{"compound": "amorphous form of InGaZnO₄", "system": "O atom (bonded to 2 In, 1 Ga and 1 Zn at 2.02 to 2.16 Å), defect-free, quenched sample 6", "method": "HSE06 on r2SCAN geometries", "remark": "such values missed their lab check; a learned potential made the glass", "quadrupole coupling C_Q of ¹⁷O [MHz]": -3.26}